First-principles data

3C-silicon carbide, P-for-Si substitution (PSi), [defect] = 1×10²⁰ cm⁻³, q = +1, ignoring scattering from mobile carriers | PBEsol (partly with r2SCAN force constants) + T-matrix and Boltzmann transport (remark: the same calculation in r2SCAN missed its lab check on dopants that give free carriers; the defect's scattering is probably a little low) | mean defect-induced phonon scattering rate at 2 THz 0.0043 ns⁻¹ | mean defect-induced phonon scattering rate at 3 THz 0.020 ns⁻¹ | mean defect-induced phonon scattering rate at 4 THz 0.069 ns⁻¹ | mean defect-induced phonon scattering rate at 6 THz 0.70 ns⁻¹ | mean defect-induced phonon scattering rate at 8 THz 4.0 ns⁻¹ | mean defect-induced phonon scattering rate at 12 THz 5.2 ns⁻¹